DFT results

r2SCAN meta-GGA run on PdPtGe in P63mc finished: D(E) averaged from about 0.2 eV below to about 0.2 eV above EF = 0.312 states/eV per atom